DFT results

Task: estimate the optPBE-vdW result for Ge incorporated on the Al sublattice (Ge_Al) (next to 8 Al and 4 V) in orthorhombic VAl2 [Fddd] (1 in 32) (remark: doubtful: it includes the strain energy of another functional's geometry).
Answer: energy of substitution 0.53 eV